{"compound": "In-Ga-Bi compound InGa₃Bi", "space_group": "C2/m, monoclinic", "method": "r²SCAN", "minimum Ga–Ga interatomic distance [Å]": 2.57, "shortest Ga–Bi bond length [Å]": 2.96, "shortest In–Ga bond length [Å]": 2.99}
{"compound": "uranium plutonium sulfide UPu₂S₄", "space_group": "Pbam, orthorhombic", "method": "r²SCAN", "shortest U–S bond length [Å]": 2.74, "shortest Pu–S bond length [Å]": 2.87}
{"compound": "Ca-Pt-Al compound Ca₃Pt₅Al₆", "space_group": "Pmmn, orthorhombic", "method": "r²SCAN", "shortest Pt–Al bond length [Å]": 2.52, "shortest Ca–Al bond length [Å]": 2.97, "shortest Ca–Pt bond length [Å]": 2.99}
{"compound": "Ga-Bi compound GaBi", "space_group": "Fm3̄m, cubic", "method": "r2SCAN+rVV10", "shortest Ga–Bi bond length [Å]": 2.95}
{"compound": "Mn-Pd-Cu compound MnPdCu₄", "space_group": "C2/m, monoclinic", "method": "r²SCAN", "minimum Cu–Cu interatomic distance [Å]": 2.56, "shortest Mn–Cu bond length [Å]": 2.61, "shortest Pd–Cu bond length [Å]": 2.62}
{"compound": "C₃H₈CoN₂O₆", "space_group": "P2₁2₁2₁, orthorhombic", "method": "r2SCAN+U+rVV10", "shortest N–H bond length [Å]": 1.02, "shortest H–C bond length [Å]": 1.10, "shortest C–O bond length [Å]": 1.25, "shortest Co–O bond length [Å]": 2.06}
{"compound": "Er₅Si₃C", "space_group": "P6₃/mcm, hexagonal", "method": "r²SCAN", "shortest Er–C bond length [Å]": 2.43, "shortest Er–Si bond length [Å]": 2.97}
{"compound": "rubidium actinium neptunium oxide Rb₃AcNp₂O₉", "space_group": "P3̄m1, trigonal", "method": "r²SCAN", "shortest Np–O bond length [Å]": 2.01, "shortest Ac–O bond length [Å]": 2.47, "shortest Rb–O bond length [Å]": 3.08}
{"compound": "rubidium indium protactinium chloride RbInPaCl₆", "space_group": "P3̄1c, trigonal", "method": "r2SCAN+rVV10", "shortest Pa–Cl bond length [Å]": 2.65, "shortest In–Cl bond length [Å]": 3.16, "shortest Rb–Cl bond length [Å]": 3.28}
{"compound": "Hf-Zr-Co compound HfZrCo", "space_group": "Fddd, orthorhombic", "method": "r²SCAN", "shortest Hf–Co bond length [Å]": 2.67, "shortest Zr–Co bond length [Å]": 2.69}
{"compound": "thallium iridium fluoride TlIrF₆", "space_group": "R3̄m, rhombohedral", "method": "r²SCAN", "shortest Ir–F bond length [Å]": 1.89, "shortest Tl–F bond length [Å]": 2.93}
{"compound": "rubidium silver selenide RbAg₃Se₂", "space_group": "C2/m, monoclinic", "method": "r²SCAN", "shortest Ag–Se bond length [Å]": 2.61, "shortest Rb–Se bond length [Å]": 3.51}